First-principles data

Ge dangling bond (backed by three Ge) with added F near the interface of GeO2 on Ge(001) (model 2), 2.3 Å from interface 1 on the Ge side by HSE06 hybrid DFT (remark: one site in one model; shallow levels aren't counted; a lower structure may be missing) -> stable charge across the gap of Ge 0.00 e